Simulation summary

1. Zn₃SeTe₂ (C222), under biaxial strain of +1.5% in the (001) plane: r2SCAN mean electron effective mass 0.08 electron masses
2. Sr₃SiN₃ (R3̄): PBEsol+D3(BJ) mean electron effective mass 1.68 electron masses